First-principles data

amorphous Al2O3 with 7.2×10¹⁴ OH/cm², reaction [C2H3O2]* + WF6 → F* + [C2H3O2]WF5* at a full inhibitor layer of acetic acid (bound by AcOH + OH* → C2H3O2* + H2O; 5.4 per nm²), A = 1.11 nm² per cell | HSE06-D3(BJ)//r2SCAN+rVV10 (remark: not checked against measurements; one patch of a glass that a learned potential made; other bonds change too; the reference layer relaxed to a lower form; the slab has a lower form) | reaction energy with the products still adsorbed, referenced to the separated reactants: 0.28 eV
reaction Hf(N(CH3)2)2(NH)* + H* → Hf(N(CH3)2)(NH)* + HN(CH3)2* on Hf/N-terminated HfN(100) | RPBE//rev-vdW-DF2 (remark: this method puts whole depositions too far uphill; the program warned about an electronic state) | energy change of the surface reaction, each species adsorbed on its own: 0.80 eV
reaction Co(Me-amd)* → Co(CH3NC(CH2)NCH3)* + H* on Si-terminated CoSi2(111), Me-amd: N,N'-dimethylacetamidinate | RPBE//rev-vdW-DF2 (remark: this method puts whole depositions too far uphill) | energy change of the surface reaction, each species adsorbed on its own: 1.45 eV
pristine wurtzite ZnO(10-10), reaction SiMe3(NMe2) → SiMe3* + NMe2* (dissociative adsorption), A = 1.34 nm² per surface cell | RPBE//r2SCAN+rVV10 (remark: not checked against measurements; a structure isn't fully relaxed; charge probably enters the slab's conduction band, so it's sensitive to the k-mesh and method) | reaction energy relative to the separated reactants: 0.35 eV